HCOOH adsorbate on a hydroxylated α-Al<sub>2</sub>O<sub>3</sub>(0001) surface with a bridging OH coverage of 15.3 per nm², undissociated, 0.73 molecules/nm² | HSE06-D3//r²SCAN+rVV10 (remark: not checked against measurements) | adsorption energy (negative if bound): -1.01 eV
second intermediate in the aqueous cleavage of the Si-O bond of Si(OSiH3)2(OH)-OSiH3 (a cluster model of SiO2) by HF with HCl, 3 further explicit waters, etchant at 1 mol/L, its parts already together, associative path; at this point: adduct | ωB97M-V/SMD//B3LYP-D4 | Si-O Wiberg bond order (bond to the leaving group): 0.42 | intrinsic atomic orbital charge on the central Si: 1.94 e | intrinsic atomic orbital charge on the leaving O: -0.85 e | Si-F Wiberg bond order (new bond): 0.52
SiC (polytype 3C, space group F-43m, dopant In, C-site dopant occupancy 6.25%, concentration 3.0×10²¹ cm⁻³), without spin-orbit coupling, periodic arrangement of neutral dopant atoms, undoped bulk r2SCAN cell dimensions | TASK on r²SCAN geometries (remark: not checked against measurements) | band velocity relative to the undoped band's (corrected for the array's band folding, valence band, at the level that one hole per dopant would reach): 0.99 | spectral weight kept by the unfolded band (valence band, at the level that one hole per dopant would reach): 56 % | share of the band on In (valence band, at the level that one hole per dopant would reach): 0.7 % | share of the band on the replaced atom before doping (valence band, at the level that one hole per dopant would reach): 4.5 %
a-InGaZnO<sub>4</sub> (cooling rate 270 K/ps), O atom (bonded to 1 In, 1 Ga and 1 Zn; to 2 In, 1 Ga and 1 Zn without the defect; 2.51 Å from the defect) at an O vacancy holding one H (charge -1; as H on metal; the missing O was bonded to 2 In and 2 Ga; nearest metals Ga at 1.8 Å, Ga at 2.3 Å, In at 2.5 Å, Zn at 3.4 Å and In at 3.5 Å) | r2SCAN (remark: not checked against measurements; a learned potential made the glass; the structure isn't a minimum in HSE06; it may ionize in a larger cell; metals trap two of the electrons, and in HSE06 such forms are almost never as stable as charge +1; includes a lasting rearrangement of the glass; without the cell's charged background, about 0.2 eV higher per unit of positive charge; with the core hole its sign may differ) | initial-state O 1s binding-energy shift (relative to its element's mean in the defect-free film): -0.51 eV | initial-state O 1s binding-energy shift (relative to the same atom without the defect): -0.58 eV
the gas-phase dissociative electron attachment e⁻ + ZnCl(OEt) → ZnCl⁻ + OEt | ωB97M-V//ωB97X-D3(BJ) (remark: not checked against measurements; a structure keeps a stray imaginary mode) | thermochemical threshold energy at 0 K: 1.30 eV
amorphous In-Zn oxide (In:Zn = 1:1), In atom (bonded to 6 O; 3.63 Å from the defect) at interstitial H (charge -1; as H on metal; nearest metals Zn at 1.6 Å, Zn at 1.8 Å, In at 2.6 Å, In at 2.8 Å and Zn at 3.2 Å) | r2SCAN (remark: such values missed their lab check, which had only other elements; a learned potential made the glass; usually not the lowest form at this charge; includes a lasting rearrangement of the glass) | quadrupole coupling C_Q of ¹¹⁵In: 224 MHz | field-gradient asymmetry η: 0.37
CH<sub>2</sub>NH on the Al/Co-terminated (110) surface of CoAl | detailed balance with unit sticking on rev-vdW-DF2 (remark: this method missed its lab check on binding energies) | log10 of the desorption rate constant in s⁻¹ (200 °C): -3.1 | log10 of the desorption rate constant in s⁻¹ (300 °C): 0.6 | log10 of the desorption rate constant in s⁻¹ (400 °C): 3.1
Sn(NMe2)4 adsorbed on amorphous SiO2 with 4.1 Si-CH3 per nm², undissociated, 0.69 molecules/nm² | ωB97M-V//r²SCAN+rVV10 (remark: not checked against measurements; one small patch, and a learned potential made the glass) | adsorption energy (negative if bound): -0.88 eV